Calculated properties

Task: estimate the RPBE//rev-vdW-DF2 result for the reaction Ru(CH2C(CH)CH2)* → Ru* + CH2C(CH)CH2* on Ru(10-15) (remark: the barrier may be too low, as DFT didn't follow the whole path).
Answer: forward activation barrier from the adsorbed reactant 0.60 eV

Q: What does optB88-vdW//rev-vdW-DF2 give for the elementary step HCOOH* → COOH* + H* on O-covered Mo(110) with 6.2 preadsorbed O atoms per nm² (slab area 1.12 × 10⁻¹⁴ cm² per cell) (remark: the same calculation in rev-vdW-DF2 missed its lab check on clean surfaces' barriers; the layer rearranges into a higher form than its reference, and a lower one may exist; the barrier may be too high, as the path starts above the reactants' lowest state)?
A: The forward activation barrier from the adsorbed reactant is 0.44 eV.

Q: What does r²SCAN+rVV10//rev-vdW-DF2 give for the reaction Al(CH2CHCH2)Cl2* → Al(CH2CHCH2)Cl* + Cl* on Al/Co-terminated CoAl(110) (remark: the same calculation in rev-vdW-DF2 missed its lab check; the slab's lower magnetic state isn't used)?
A: The forward activation barrier from the adsorbed reactant is 0.01 eV and the transition-state level on the energy profile, with the gas-phase reactant as zero is -3.28 eV.

Q: What does optB88-vdW//rev-vdW-DF2 give for SiH₃N(CH₃)₂* → SiH₂N(CH₃)₂* + H* on the Si-terminated CoSi₂(111) surface (remark: the same calculation in rev-vdW-DF2 missed its lab check; the saddle is mainly another motion than the bond's breaking)?
A: The forward activation barrier from the adsorbed reactant is 0.49 eV and the transition-state level on the energy profile, with the gas-phase reactant as zero is -0.54 eV.

Task: estimate the RPBE//rev-vdW-DF2 result for the reaction cyclo[CH2CH2CH2CHCH2CH2CHCH]* → cod* + H* on Al-terminated θ-CuAl2(001) (cod: 1,5-cyclooctadiene) (remark: the surface itself rearranges).
Answer: forward activation barrier from the adsorbed reactant 1.31 eV

Task: estimate the rev-vdW-DF2 result for the reaction Ir(cyclo[CH2CHCHCHCHCH])(EtCp)* → Ir(EtCp)* + cyclo[CH2CHCHCHCHCH]* on Ir(211) (remark: this method missed its lab check; close to its periodic image, so may depend on the cell's size; an earlier saddle may be higher).
Answer: forward activation barrier from the adsorbed reactant 0.09 eV

Q: What does optB88-vdW//rev-vdW-DF2 give for the reaction CH2CCO* → CH2C* + CO* on Rh(111) (remark: the same calculation in rev-vdW-DF2 missed its lab check)?
A: The forward activation barrier from the adsorbed reactant is 0.22 eV and the transition-state level on the energy profile, with the gas-phase reactant as zero is -2.77 eV.

Task: estimate the r²SCAN+rVV10//rev-vdW-DF2 result for the reaction SiHCH3* → SiCH3* + H* on Ru/Si-terminated CsCl-type RuSi(110) (remark: the same calculation in rev-vdW-DF2 missed its lab check).
Answer: forward activation barrier from the adsorbed reactant 0.45 eV